Q: What does SCAN give for RbIrTe2 (11-20) in R-3m (t_film = 8.2 Å)?
A: The ionization potential (IP) is 3.42 eV.

Task: estimate the r2SCAN-L result for a neutral native hafnium interstitial in Y2HfPt3Si4 in P-4m2 (supercell size: 30 atoms, reference: pure elements) (remark: doubtful: it includes the strain energy of another functional's geometry).
Answer: defect formation enthalpy ΔHf 3.24 eV

Q: What does DFT (PBEsol) give for La6RhCo2 (10-10) in P-31m (t_film = 12.1 Å)?
A: The DOS within ~0.2 eV of EF is 1.063 states/eV per atom.

Q: What does hybrid DFT (HSE06) give for the (11-20) surface of SrPdAs in P63/mmc (8.5 Å film)?
A: The work function Φ is 3.77 eV.

Q: What does DFT (PBEsol) give for a (110) film of Cs2CrF6 (about 13 Å thick)?
A: The maximum site-projected spin moment is 1.753 Bohr magnetons.

Task: estimate the rSCAN result for Ru4BeSn7 in Imma (dopants far apart).
Answer: DOS within ~0.4 eV of EF 0.596 states/eV per atom

Q: What does optB88-vdW give for RuRh4Al5 (110) in P4/mmm (t_film = 6.3 Å)?
A: The calculated bandgap is 0.00 eV.

Q: What does r2SCAN+SOC give for platinum replacing iridium (11-fold site) in Mg2Ta2Ir3 in R-3m (on 1 of 12 sublattice sites)?
A: The DOS within ~0.4 eV of EF is 0.334 states/eV per atom.

Q: What does DFT (PBEsol) give for Pd2OCl2 (palladium(II) oxide chloride) in I41/amd?
A: The calculated widest DOS gap near the Fermi level EF is 0.745 eV and the calculated highest occupied to lowest unoccupied eigenvalue gap is 0.745 eV.

Task: estimate the hybrid DFT (HSE06) result for Ga3NP2 (010) in Imm2 (t_film = 10.9 Å).
Answer: calculated minimum vertical band gap 1.163 eV

Task: estimate the DFT (PBEsol) result for the (100) surface of Zr2PdH2 in I4/mmm (6.3 Å film).
Answer: DOS within ~0.2 eV of EF 0.741 states/eV per atom

Task: estimate the DFT (r2SCAN) result for Au5InGe in P4/mmm.
Answer: lattice constant a 4.375 angstrom and c 6.877 angstrom

Task: estimate the DFT (r2SCAN) result for Tl2MnSnCl6 (11-20) in R-3 (t_film = 3.7 Å) (remark: not the ground state).
Answer: electron affinity 4.10 eV

Task: estimate the DFT (r2SCAN) result for a (100)-oriented film of ScCoC2 (~12 Å thick, outermost Co replaced by Ir).
Answer: work function Φ 4.37 eV

Q: What does MACE-MPA-0 (machine-learned potential) give for the (101) surface of Ta5Mo2 in I4/mmm (9.6 Å film)?
A: The E_surf is 2.88 J/m2.

Q: What does MACE-MPA-0 (machine-learned potential) give for ScCu5Ga6Si in Cm (two dopants in close proximity)?
A: The pair association energy (negative favors association) is -0.038 eV.